## V diffusion along the symmetric tilt grain boundary of hcp Ru with boundary plane (10-12) and tilt axis [1-210]
RPBE results
remark: the same calculation in r2SCAN missed its lab check
segregation energy from the Ru lattice interior, most stable bulk site as reference (negative = stable segregation): -0.36 eV